Cu2ZnSiS3Se (Cm) by HSE06 -> computed Eg^dir 2.255 eV, directional harmonic mean hole mass ⟨1/mh*⟩⁻¹ 0.559 m_0
MnHfAs2 (#164), substitutional Si on the As site (SiAs) (next to 3 Hf and 3 Mn), site fraction 1/16 by PBEsol (remark: doubtful) -> M_tot per cell 24.47 μB
Cd2HgS3 (Cmc21), (010) surface, 3.6 Å film by HSE06 -> computed VBM–CBM gap 2.58 eV
InGa7Se5S3 (#1), substitutional Br on the S site (BrS) (site 3 of 3), site fraction 1/6 by LDA (remark: doubtful: the moment doesn't fit the electron count, so bands are partly filled on this k-mesh) -> computed widest DOS gap near the Fermi level EF 0.439 eV, computed HOMO-LUMO gap 0.000 eV
Ag6Al (#148), neutral Ag-on-Al antisite (AgAl), 28 atoms per supercell by HISS -> electronic DOS in a window of about ±0.4 eV centered on the Fermi energy 0.228 states/eV per atom
Ti3Nb13 (#38), substitutional Ta on the Nb site (TaNb) (site 3 of 7), site fraction 1/26 by rev-vdW-DF2 -> electronic DOS in a window of about ±0.4 eV centered on the Fermi energy 1.509 states/eV per atom
V3Te2Se4 (#8) by PBEsol+DMFT -> max. long-lived d moment (PM state) 0.568 μB, largest unscreened (instantaneous) d-shell local moment 1.962 μB, quasiparticle mass enhancement 1/Z 1.448
Ta4Pt (I4/m) by EAM (force field) -> elastic modulus C44 80.94 GPa, isotropic Poisson ratio (VRH) 0.356, polycrystalline longitudinal sound velocity 3.961 km s⁻¹, vt (polycrystal) 1.871 km s⁻¹, Debye temperature ΘD from the average sound velocity 240.1 K